Calculated properties

With r2SCAN meta-GGA, we obtain for Co2NiCuAl4 (space group P4mm, #99) an electronic DOS in a window of about ±0.4 eV centered on the Fermi energy of 0.385 states/eV per atom.
With HISS, we obtain for a NaBTiO4(100) slab (space group I-4, #82) (d_slab = 7.4 Å) (remark: doubtful: it includes the strain energy of another functional's geometry) a γ_surf of 2.0 J m-2.
Calculations on AuCu8 (space group I4/mmm) with DFT (PBEsol) yield a wavenumber of the lowest-lying optical phonon at the Brillouin zone centre (negative if imaginary) of 109.1 cm^-1.
Calculations on a CrIr3(111) slab (space group Pm-3m, #221) (d_slab = 4.4 Å) with BLYP yield an electronic DOS in a window of about ±0.2 eV centered on the Fermi energy of 1.493 states/eV per atom and a maximum local spin moment of 1.630 μ_B.
Calculations on an Au2GeBi2(110) slab (space group P-1, #2) (d_slab = 7.7 Å) with r2SCAN meta-GGA yield an electronic DOS in a window of about ±0.2 eV centered on the Fermi energy of 0.365 states/eV per atom.
Calculations on BaAg2SiSe2Te2 (space group Fmm2, #42) with MACE-MPA-0 (machine-learned potential) yield a cell volume per atom of 30 Å^3/atom.
With r2SCAN meta-GGA, we obtain for Mn2Au3Al (space group P4mm) a lattice parameter a of 3.429 Å and a c-axis lattice parameter of 8.431 Å.
With GW (G₀W₀@r2SCAN), we obtain for Ga substituting for Zn in Ag2ZnI4 (space group Pmn21) (1 in 4) a computed largest energy gap near the Fermi level of 1.349 eV and a computed E_gap (HOMO-LUMO) of 1.287 eV.
Calculations on a two-dimensional crystal of AgNCO (space group P21/m, #11) (1-layer-thick film) with MACE-MPA-0+D3(BJ) (machine-learned potential) yield a ΔHf of -0.2 eV per atom.
Calculations on PtCo2Rh3Al6 (space group Cmmm) with PET-OMat-S (machine-learned potential) yield a shear modulus (VRH average) of 56.38 GPa, an E_VRH of 153.2 GPa, a maximum zone-centre phonon frequency ω_max of the modelled cell of 374.0 cm^-1, an enthalpy of mixing ΔH_mix from the Cmmm end members PtCo5Al6 and PtRh5Al6 of 9.516 meV atom⁻¹, a Poisson's ratio (Hill) of 0.359 and a longitudinal acoustic velocity (polycrystalline average) of 5.564 km/s.
Calculations on Pd_Ni in CoNiZn2 (space group Fm-3m, #225) (1 in every 8 substituted) with DFT (PBEsol) yield a substitution energy of -0.3 eV.
With r2SCAN+SOC, we obtain for an AuAgSb(110) slab (space group F-43m, #216) (d_slab = 13.6 Å) a work function Φ of 4.8 eV.
With vdW-DF2, we obtain for Mn_Ru in SrRu2SiP (space group I4mm, #107) (1 in every 10 substituted) (remark: doubtful: it includes the strain energy of another functional's geometry) a substitution energy of 0.7 eV.
With HISS, we obtain for Y3Lu3Ru4Ni2 (space group I4/mmm) a cell volume per atom of 19 Å^3/atom.
Calculations on Ba2TiSnO6 (space group Fm-3m) with PET-OMat-S (machine-learned potential) yield a cell volume per atom of 14 Å^3/atom.
With HSE06 hybrid DFT, we obtain for Mg2CrFeAl2O8 (space group Imm2, #44) (remark: not the ground state) a ΔHf of -2.6 eV per atom.